Simulation summary

1. inverse spinel magnesium ferrite (space group Imma): BLYP magnetic moment 0.01 μB per atom; vs observed: MgFe2O4 (spinel, Fd-3m): saturation moment per atom = 0.157 μB
2. LaNi12B6 (space group Cmc21): r²SCAN+rVV10 magnetic moment 0.00 μB per atom
3. Cu$_2$NiSn (space group Fm$\bar{3}$m): HSE06 magnetic moment 0.00 μB per atom
4. K$_2$EuSiSe$_5$ (space group P2$_1$/c): AM05 (remark: in its own antiferromagnetic order) magnetic moment 0.00 μB per atom